compound & space group & case & method & remark & work function [eV] \\
\hline
Zr$_3$Ga$_3$Al & - & slab cut parallel to the (100) plane, thickness ≈ 10 Å, indices referred to the ordered cell, Cd substituted for the outermost Al & DFT-r2SCAN & - & 3.90 \\
In3Te2 & R-3m & (11-20) surface, 6.5 Å film & DFT-r2SCAN & - & 4.26 \\
(100) MgSc$_2$Pt$_2$ surface & No. 127 & film thickness 11.2 Å & DFT (LDA) & - & 3.16 \\
(001) Sc$_2$CrC$_2$ surface & No. 12 & film thickness 5.5 Å & DFT-r2SCAN & - & 2.99 \\
(11-20) Sc$_4$Pt$_3$Ga surface & No. 166 & film thickness 11.6 Å & r2SCAN+SOC & - & 3.77 \\
(110) Ca$_3$LaGe$_2$ surface & No. 26 & film thickness 4.2 Å & vdW-DF2 & - & 1.72 \\
In$_2$Ga$_4$Te$_5$Se & - & As$_{\mathrm{Te}}$ center (site 3 of 5) in a sheet, 1 of 15 replaced & DFT-PBEsol & doubtful & 5.09 \\
Zr$_2$S$_3$Se & - & Cl$_{\mathrm{S}}$ center (site 1 of 3) in a sheet, 1 of 18 replaced & optPBE-vdW & doubtful & 5.20 \\